* wurtzite-derived Mg2SbN3: r2SCAN+rVV10 polarization switching barrier 80.9 meV atom⁻¹
* KTbGeS4 (P21): r2SCAN, an upper bound polarization switching barrier 11.8 meV atom⁻¹
* KNdGeS4 (P21, #4): r2SCAN, an upper bound polarization switching barrier 7.6 meV atom⁻¹